Simulation summary

[r²SCAN] ordered Cd₀.₆₂₅Zn₀.₃₇₅S in No. 156, Ga_Cd defect (site 2 of 5), 1 in 15: substitution energy = 1.02 eV
[OFR2] Ag3Cd in Pm-3m: electronic density of states near the Fermi level (within about 0.4 eV) = 0.266 states/eV per atom
[r²SCAN] CsNa₂TaS₄ in No. 121, (100) surface plane, 7.2 Å film: ionization potential = 6.05 eV
[WC] CrVO4-type indium orthophosphate, Tl_In defect, 1 in 6 (remark: doubtful: it includes the strain energy of another functional's geometry): substitution energy = 2.59 eV
[HSE06] MgScNO in No. 123, v_Mg⁰ defect, 32-atom cell, from the pure elements (remark: doubtful: it includes the strain energy of another functional's geometry): defect formation enthalpy ΔHf = 6.97 eV
[LDA] YMnNiGe2 in I-4m2, (100) surface, 8.0 Å film (remark: doubtful: it includes the strain energy of another functional's geometry): γ_surf = 1.88 J m⁻²
[HSE06] MnAl2Ge, (001) film, about 8 Å thick (on the ordered crystal's own axes), with Tl for the outermost Al (remark: doubtful): work function = 3.51 eV
[HSE06] Ir3Cu in C2/m, neutral Ir vacancy (next to 4 Cu and 8 Ir), 36-atom cell: electronic density of states near the Fermi level (within about 0.4 eV) = 0.603 states/eV per atom
[r²SCAN] Ta₄Ru in No. 87, (110) surface plane, 15.3 Å film: electronic density of states near the Fermi level (within about 0.2 eV) = 0.890 states/eV per atom
[r²SCAN] B₃NPAs in No. 8: minimum atomic pair distance r_min = 1.562 Å
[HSE06] Mg₂BiPO₆ in No. 63: unit-cell parameter a = 7.802 Å, length of lattice vector b = 11.98 Å, lattice parameter c = 5.274 Å, ρ_calc = 5.182 g/cm^3, average distance from each atom to its closest neighbor = 1.784 Å, avg. distance from Bi to its 4 NNs = 2.198 Å
[r2SCAN+rVV10] Ca₂NiCuSn₄ in No. 38, (010) surface plane, 6.5 Å film (remark: doubtful: the cell's symmetry or starting geometry may have kept it from a lower structure): γ_surf = 0.95 J m⁻²
[optB88-vdW] trizinc dinitride in No. 206, As_N defect (site 2 of 2), 1 in 16 (remark: doubtful: it includes the strain energy of another functional's geometry): substitution energy = 1.80 eV
[r²SCAN] Sr₂CN₂F₂ in No. 164, (112̄0) surface plane, 10.0 Å film: ionization potential = 4.07 eV
[r2SCAN+rVV10] Ti3AlC2 in P63/mmc, Ni substituting for Al, 1 in 8: electronic density of states near the Fermi level (within about 0.4 eV) = 0.362 states/eV per atom
[r2SCAN+D3(BJ)] Ca₂TeCl₂ in No. 164, Br_Te defect, 1 in 6: calculated max. energy gap near EF = 3.017 eV, calculated energy gap between occupied and unoccupied states = 0.000 eV
[MS-B86bl] Mg4TeSeCl4 in C2/m: electron effective mass m* = 0.45 m_e
[PBEsol] Ta₂NbRu₃ in No. 123, (110) surface plane, 8.6 Å film (remark: doubtful): electronic density of states near the Fermi level (within about 0.2 eV) = 0.617 states/eV per atom
[vdW-DF2] Lu2Ge2O7 in C2/m (remark: doubtful: it includes the strain energy of another functional's geometry): formation energy from the elements = -2.60 eV per atom
[PBEsol] Y₅N in No. 166, (112̄0) surface plane, 5.2 Å film: work function = 2.95 eV
[PBEsol] SrPbCuO₂F₂ in No. 63: mean atomic volume = 14.5 Å³ per atom
[r²SCAN] LaAuCu2 in Cmcm: formation energy from the elements = -0.41 eV per atom
[PBEsol] neptunium in No. 129, Y_Np defect (site 2 of 2), 1 in 32: substitution energy = 2.13 eV
[HISS+SOC] SrAu₂Al₂, film with its surfaces parallel to the (100) planes, about 9 Å thick (on the ordered crystal's own axes), with Ga for the outermost Al: calculated band gap = 0.00 eV